When the gas-phase dissociative ionization e⁻ + SiH3CH2SiH2Me → SiH3CH2SiHCH3⁺ (rearranged) + H + 2 e⁻ (parent molecule: 1,3-disilabutane) is calculated with CCSD(T)//ωB97X-D3(BJ) (remark: not checked against measurements), the thermochemical threshold E_th(0 K) is 10.23 eV.
We ran B2GP-PLYP-D3(BJ)//ωB97X-D3(BJ) on Br⁺ fragment ion production via e⁻ + SiClBr2I → SiClBrI + Br⁺ + 2e⁻ in the gas phase (remark: not checked against measurements) and found that its thermochemical threshold E_th(0 K) is 15.37 eV.
We ran r²SCAN-D4//ωB97X-D3(BJ) on dissociative ionization of gas-phase SnCl2Br2 by electron impact to give SnCl2Br⁺ + Br + 2e⁻ (remark: not checked against measurements) and found that its thermochemical threshold E_th(0 K) is 11.56 eV.
When the electron-attachment-induced fragmentation of vapor-phase SnF3I into SnF3⁻ and neutral I is calculated with r²SCAN-D4//ωB97X-D3(BJ) (remark: not checked against measurements), the thermochemical threshold E_th(0 K) is -1.56 eV.
When the reaction AsO2F(g) + e⁻ → AsO2(g) + F⁻(g) is calculated with ωB97M-V//ωB97X-D3(BJ) (remark: not checked against measurements), the thermochemical threshold E_th(0 K) is 0.48 eV.
We ran ωB97M-V//ωB97X-D3(BJ) on the gas-phase dissociative ionization e⁻ + MoCl(NMe2) → MoCl⁺ + NMe2 + 2 e⁻ (remark: not checked against measurements; unsure, as CCSD(T) disagrees) and found that its thermochemical threshold E_th(0 K) is 10.92 eV.
We ran PBE0-D3(BJ)//ωB97X-D3(BJ) on the gas-phase dissociative ionization e⁻ + CHF2CH2 → CH2=CF2 + H⁺ + 2 e⁻ (parent molecule: 2,2-difluoroethyl radical) (remark: not checked against measurements) and found that its thermochemical threshold E_th(0 K) is 15.18 eV.
When the gas-phase dissociative ionization e⁻ + GaS → Ga + S⁺ + 2 e⁻ is calculated with CCSD(T)//ωB97X-D3(BJ) (remark: not checked against measurements), the thermochemical threshold E_th(0 K) is 13.77 eV.
We ran B2GP-PLYP-D3(BJ)//ωB97X-D3(BJ) on O⁺ fragment ion production via e⁻ + ReO3H → ReO2H + O⁺ + 2e⁻ in the gas phase (remark: not checked against measurements; a ground state's spin is unsure) and found that its thermochemical threshold E_th(0 K) is 20.60 eV.
We ran B2GP-PLYP-D3(BJ)//ωB97X-D3(BJ) on the gas-phase dissociative electron attachment e⁻ + InMeCl → InCl + CH3⁻ (remark: not checked against measurements) and found that its thermochemical threshold E_th(0 K) is 0.53 eV.
We ran B2GP-PLYP-D3(BJ)//ωB97X-D3(BJ) on O⁺ fragment ion production via e⁻ + MoOCl4 → MoCl4 + O⁺ + 2e⁻ in the gas phase (remark: not checked against measurements) and found that its thermochemical threshold E_th(0 K) is 18.72 eV.
When Br⁺ fragment ion production via e⁻ + WCl4Br → WCl4 + Br⁺ + 2e⁻ in the gas phase is calculated with PBE0-D3(BJ)//ωB97X-D3(BJ) (remark: not checked against measurements), the thermochemical threshold E_th(0 K) is 13.93 eV.
When the gas-phase dissociative ionization e⁻ + MoO2(Me-amd)2 → MoO2(Me-amd)⁺ + Me-amd + 2 e⁻ (Me-amd: N,N'-dimethylacetamidinato) is calculated with B2GP-PLYP-D3(BJ)//ωB97X-D3(BJ) (remark: not checked against measurements), the thermochemical threshold E_th(0 K) is 10.27 eV.
When the gas-phase dissociative ionization e⁻ + Ru(EtCp)Me(CO) → Ru(EtCp)(CO) + CH3⁺ + 2 e⁻ is calculated with ωB97M-V//ωB97X-D3(BJ) (remark: not checked against measurements), the thermochemical threshold E_th(0 K) is 12.26 eV.
We ran r²SCAN-D4//ωB97X-D3(BJ) on the gas-phase ion-pair formation e⁻ + Ge(OH)(OiPr) → Ge(OH)⁻ + OiPr⁺ (rearranged) + e⁻ (remark: not checked against measurements) and found that its thermochemical threshold E_th(0 K) is 8.85 eV.
When the gas-phase dissociative electron attachment e⁻ + WEtCl5 → WCl5 + C2H5⁻ is calculated with PBE0-D3(BJ)//ωB97X-D3(BJ) (remark: not checked against measurements), the thermochemical threshold E_th(0 K) is 1.30 eV.
When the gas-phase ion-pair formation e⁻ + MoCl(PMe3) → Mo(PMe3)⁺ + Cl⁻ + e⁻ is calculated with PBE0-D3(BJ)//ωB97X-D3(BJ) (remark: not checked against measurements), the thermochemical threshold E_th(0 K) is 6.38 eV.
When the gas-phase dissociative electron attachment e⁻ + MoCpCl(CO)3 → MoCp(CO)3 + Cl⁻ is calculated with ωB97M-V//ωB97X-D3(BJ) (remark: not checked against measurements), the thermochemical threshold E_th(0 K) is -0.40 eV.
We ran PBE0-D3(BJ)//ωB97X-D3(BJ) on the gas-phase dissociative ionization e⁻ + InHEt2 → InEt2 + H⁺ + 2 e⁻ (remark: not checked against measurements) and found that its thermochemical threshold E_th(0 K) is 16.48 eV.
When the gas-phase dissociative ionization e⁻ + InPhCl2 → InPhCl⁺ + Cl + 2 e⁻ is calculated with r²SCAN-D4//ωB97X-D3(BJ) (remark: not checked against measurements), the thermochemical threshold E_th(0 K) is 10.73 eV.
When the gas-phase dissociative ionization e⁻ + BMe(OH)2 → BMe(OH)⁺ + OH + 2 e⁻ is calculated with ωB97M-V//ωB97X-D3(BJ) (remark: not checked against measurements), the thermochemical threshold E_th(0 K) is 12.38 eV.
We ran B2GP-PLYP-D3(BJ)//ωB97X-D3(BJ) on the gas-phase dissociative ionization e⁻ + SbH2Cl → SbHCl + H⁺ + 2 e⁻ (remark: not checked against measurements) and found that its thermochemical threshold E_th(0 K) is 16.18 eV.
We ran B2GP-PLYP-D3(BJ)//ωB97X-D3(BJ) on the gas-phase dissociative ionization e⁻ + Zn(OH)(iPr-amd) → Zn(iPr-amd) + OH⁺ + 2 e⁻ (iPr-amd: N,N'-diisopropylacetamidinato) (remark: not checked against measurements) and found that its thermochemical threshold E_th(0 K) is 17.21 eV.
We ran B2GP-PLYP-D3(BJ)//ωB97X-D3(BJ) on the gas-phase dissociative electron attachment e⁻ + BuPO3H2 → CH3CH2CH2CH2PO2OH + H⁻ (parent molecule: butylphosphonic acid) (remark: not checked against measurements) and found that its thermochemical threshold E_th(0 K) is 4.27 eV.